Q: What does r2SCAN+rVV10 give for fcc Pd(110)/orthorhombic Ag2GeO3(001) (remark: this method failed a lab check: work of separation)?
A: The work of separation is 2.23 J/m².

Task: estimate the r2SCAN+rVV10 result for rhombohedral Sb2Te2Se(0001)/rhombohedral GeSb2Te4(0001).
Answer: work of separation 0.34 J/m², shortest distance across 3.91 Å and interface dipole 0.04 eV

Task: estimate the r2SCAN+rVV10 result for CoAl(110) on top of Al-ended 211 MAX-structured V2AlC(0001).
Answer: work of separation 3.65 J/m², work of adhesion (at most twice the metal's surface energy) 3.65 J/m², contact angle 69 degrees and spacing 2.14 Å

Task: estimate the r2SCAN+rVV10 result for monoclinic B4C(010)/SiO2(110) (I-42d).
Answer: work of separation 2.93 J/m², shortest distance across 1.37 Å and interface dipole -2.45 eV

Task: estimate the r2SCAN+rVV10 result for perovskite GdGaO3(001)/tetragonal Si3Ge(112) [diamond structure (110)].
Answer: work of separation 2.18 J/m², shortest distance across 1.70 Å and interface dipole -1.76 eV

Q: What does r2SCAN+rVV10 give for cubic BaZrO3(110)/spinel MgSc2S4(110)?
A: The work of separation is 1.63 J/m², the shortest distance across is 1.99 Å and the interface dipole is -1.27 eV.

Q: What does r2SCAN+rVV10 give for cubic Mg2Ge(111)/hexagonal Si3N4(0001)?
A: The work of separation is 2.54 J/m², the shortest distance across is 2.16 Å and the interface dipole is -1.91 eV.

Q: What does r2SCAN+rVV10 give for monoclinic CuAl(10-1)/triclinic In4Sn3O12(001) (remark: this method failed a lab check: work of separation)?
A: The work of separation is 2.73 J/m².